Substitutional bismuth on the niobium site (BiNb) in B2 Nb1 (space group P-3m1) (1 in every 18 substituted) was studied in r2SCAN+SOC, where its substitutional energy equals 9.09 eV.